Within HSE, CoPt4Zn (space group P4/mmm) is found to have a calculated bandgap of 0.00 eV.

AgAuCu3In (space group P3m1, No. 156) was studied in PET-OMat-S (machine-learned potential), where its lowest zone-centre optic mode frequency (negative when imaginary) equals 57.37 1/cm.